Computed values

With r²SCAN, we obtain for intermetallic CaIn2 (space group P6_3/mmc) a N(E) within ~0.2 eV of E_F of 0.124 states/eV per atom. Calculations on Ba2Fe2OSe2Br2 (space group I4/mmm) with PBEsol+SOC yield a N(E) within ~0.2 eV of E_F of 0.525 states/eV per atom, a maximum site-projected spin moment of 3.422 μ_B and a maximum on-site orbital magnetic moment (absolute value) of 0.073 μ_B. Calculations on InAl2N2P (space group P3m1) with MS1 yield a N(E) within ~0.2 eV of E_F of 0.057 states/eV per atom. With r2SCAN+SOC, we obtain for Ta2In2C (tantalum indium carbide) (space group R-3m) a N(E) within ~0.2 eV of E_F of 0.372 states/eV per atom. Calculations on ZrVNbSb (zirconium vanadium niobium antimonide) (space group I4/mmm) with WC yield a N(E) within ~0.2 eV of E_F of 0.863 states/eV per atom. With SG4, we obtain for YScTe (space group P4/nmm) a N(E) within ~0.2 eV of E_F of 0.913 states/eV per atom, a Voigt–Reuss–Hill shear modulus of 37.61 GPa, a Young's modulus E in the Hill approximation of 96.73 GPa, a second-order elastic constant C11 of 103.1 GPa, a second-order elastic constant C12 of 70.13 GPa and a second-order elastic constant C13 of 50.76 GPa. With r²SCAN, we obtain for CaLaPd2As2 (calcium lanthanum palladium arsenide) (space group P-3m1) a N(E) within ~0.2 eV of E_F of 0.249 states/eV per atom. With LDA (VWN), we obtain for intermetallic PdAu6Al (space group I4/mmm) a N(E) within ~0.2 eV of E_F of 0.303 states/eV per atom. With r²SCAN, we obtain for CePdAs2 (cerium palladium arsenide) (space group P4/nmm) a N(E) within ~0.2 eV of E_F of 0.831 states/eV per atom. Calculations on intermetallic SrCd5Bi4 (space group P-3m1) (uniaxial strain ∥ [11-20]: +1%) with SOGGA yield a N(E) within ~0.2 eV of E_F of 0.274 states/eV per atom. Calculations on Ta2Ge (tantalum germanide) (space group I4/mmm) with PBEsol+SOC yield a N(E) within ~0.2 eV of E_F of 0.488 states/eV per atom and a mean Fermi velocity ⟨v_F⟩ of 5.013 10⁵ m/s. Calculations on intermetallic Ca2Au4Zn3Ga (space group P-4m2) with TASK (remark: doubtful) yield a N(E) within ~0.2 eV of E_F of 0.362 states/eV per atom.